Formula; Symmetry; Functional; Result
Cu2HfSe3; C2/m; r2SCAN; "shear modulus 26 GPa; Young's modulus 68 GPa"
RbLiZn3O4; Cm; r2SCAN; calculated band gap 2.28 eV